Calculated properties

the gas-phase dissociative electron attachment e⁻ + MoCpBr → MoCp + Br⁻ by ωB97M-V//ωB97X-D3(BJ) (remark: not checked against measurements) -> thermochemical threshold energy at 0 K 1.38 eV
third intermediate in the aqueous cleavage of the Si-Ge bond of SiH(GeH3)(OH)-GeH3 (a cluster model of SiGe) by HF2⁻, 3 further explicit waters, etchant at 1 mol/L, associative path; at this point: with the bond broken and a new group on the center by B3LYP-D4/C-PCM -> Si-Ge distance (bond to the leaving group) 5.910 Å
gas-phase dissociation MoCp2(OH)⁺ → MoCp2 + OH⁺ by ωB97M-V//ωB97X-D3(BJ) (remark: not checked against measurements) -> dissociation energy at 0 K 10.48 eV
neutral Na atom interacting with a neutral Rh atom in vacuum, lowest electronic state found, unrestricted calculation by scalar-relativistic r2SCAN -> expectation value of S² (1.8 Å apart) 2.01, expectation value of S² (2 Å apart) 2.02, expectation value of S² (2.2 Å apart) 2.03, expectation value of S² (2.4 Å apart) 2.03
gas-phase reaction VEt4 + H2O → VEt3(OH) + C2H6 by r2SCAN-D4//PBE0-D3(BJ) (remark: not checked against measurements) -> reaction enthalpy at 298 K -160.6 kJ/mol
monoclinic InGaZnO4 (space group P2/m, No. 10), Li–vacancy defect pair (Li_Zn–V_In), with an ordered cation distribution, In sublattice site surrounded by 6 O at 2.19 Å on average, net spin moment 2 μB when the charge is 0 and 1 μB when it is -1 by r2SCAN + one-dimensional multiphonon theory with HSE06 coupling (remark: the same atoms are lower as another defect; such values missed their lab check badly, and real capture can be far faster) -> direct multiphonon capture cross-section at 300 K (electron capture at charge 0) 1e-18 cm²
bulk ZnF2 (space group P42/mnm), etch reaction ZnF2(s) + pyridine(g) → ZnF2(py)(g) (py = pyridine) by ωB97M-V//r2SCAN+rVV10 (remark: only r2SCAN+rVV10 has a lab check's verdict) -> overall reaction energy per atom removed 1.58 eV
N2H4 adsorbed on 4H-SiC(0001), with one H on each top Si atom, coverage 1.02 per nm², intact by RPBE-D3//r2SCAN+rVV10 (remark: not checked against measurements) -> adsorption energy (negative if bound) -0.20 eV
Si3Ge (P-4m2) containing 1.5×10²¹ Bi atoms/cm³ in place of 4.17% of the Si atoms, ordered alloy, periodic array of neutral dopants, site beside 2 Si and 2 Ge, at the undoped r2SCAN lattice, site symmetry mm2, no spin-orbit coupling by HSE06 on r2SCAN geometries (remark: not checked against measurements; another form is close in energy, and other methods may prefer it; the sampled k-points may miss some valleys) -> Fermi level above the conduction band edge (undoped host with as many electrons in jellium) 0.549 eV
m-ZrO2, F–F defect pair (F_O–F_i), q = 0, 3-fold coordinated O site, host O–Zr bond lengths 2.05–2.16 Å by r²SCAN -> Bader charge of O (one atom 4.5 Å from the defect's centre) -1.35 e, Bader charge of Zr (one atom 4.8 Å from the defect's centre) 2.67 e
a-InGaZnO (In:Ga:Zn = 1:3:6), Ga atom (neighbours O at 1.84, 1.84, 1.85 and 1.87 Å; nearest metal Zn at 2.95 Å; 2.94 Å from the defect) at interstitial H (charge 0; as H on metal; nearest metals Zn at 1.8 Å, Zn at 1.8 Å, Ga at 2.9 Å, Ga at 2.9 Å and Zn at 3.2 Å) by r²SCAN (remark: a learned potential made the glass; the structure isn't a minimum in HSE06; this method's Ga and In couplings were 30 to 70% too small in two measured radicals; the isotropic part lacks core polarization; this form is never the stable one in HSE06) -> isotropic ⁶⁹Ga hyperfine coupling -36.1 MHz, principal ⁶⁹Ga hyperfine value (smallest in size) -34.4 MHz, principal ⁶⁹Ga hyperfine value (middle in size) -36.7 MHz, principal ⁶⁹Ga hyperfine value (largest in size) -37.3 MHz
the gas-phase reaction SnF4(NHMe2) → SnF4 + HNMe2 by PBE0-D3(BJ) -> Sn-N distance to the leaving ligand in the reactant 2.250 Å, total Wiberg-Mayer bond order to the leaving ligand 0.41, relaxed force constant of the bond that breaks 119 N/m, Bader charge on the leaving ligand in the reactant 0.21 e, electronic dissociation energy to unrelaxed fragments 196 kJ/mol
amorphous In-Ga-Zn oxide (In:Ga:Zn = 2:2:1), O atom (bonded to 1 In, 1 Ga and 1 Zn at 1.80 to 2.05 Å), defect-free, quenched sample 3 by r2SCAN with semicore states (remark: such values missed their lab check; a learned potential made the glass) -> quadrupole coupling C_Q of ¹⁷O 5.40 MHz
an adlayer of tmm on Ru/Si-terminated CsCl-type RuSi(110), 0.97 nm² cell, tmm: trimethylenemethane by rev-vdW-DF2 (remark: the surface itself rearranges; a forced packing, past saturation) -> work function (6.2 per nm²) 4.41 eV, mean Bader charge per adsorbate (6.2 per nm²) -0.97 e
anatase TiO2(001) with 4.7 terminal OH groups per nm², hydroxylated, etch step *Ti + *OH + HF(g) + HF(g) → *Ti-F + HF(g) + H2O(g) (HF turning OH into H2O, with a second HF as the proton's relay), in-plane supercell area: 1.28 nm2 by r2SCAN+rVV10 (remark: other bonds change too) -> zero-point correction to the reaction energy (from the separated reactants to the separated products) 0.02 eV
the gas-phase dissociation InH2(NH2) → InH(NH2) + H by B2GP-PLYP-D3(BJ)//ωB97X-D3(BJ) (remark: not checked against measurements) -> bond dissociation energy at 0 K 2.97 eV